Simulation summary

According to hybrid DFT (HSE06), Hg2Al7InSb8Te2 [Pm] (remark: doubtful: it includes the strain energy of another functional's geometry) has an enthalpy of mixing ΔH_mix from the R3m end members HgIn4Sb4Te and HgAl4Sb4Te of 2.027 meV atom⁻¹.